Simulation summary

Formula  System  Method  Remark  Segregation energy from a substitutional site in bulk NiAl (negative if bound) [eV]
Ti substituting for Ni at the Σ9 (221)[1-10] symmetric tilt grain boundary in CsCl-type NiAl  substituting for Ni 1.3 Å from the boundary plane, one solute atom per 0.74 nm²  r²SCAN  not checked against measurements  -0.35